{"formula": "MgCdIn4O8", "sg": "F-43m", "xc": "GGA-PBEsol", "mean electron mass [electron masses]": 0.20}
{"formula": "LiPd2Sn", "sg": "Fm-3m", "xc": "MS2", "density of states within about 0.2 eV of the Fermi level [states/eV per atom]": 0.395, "mean Fermi velocity [10⁵ m/s]": 8.769}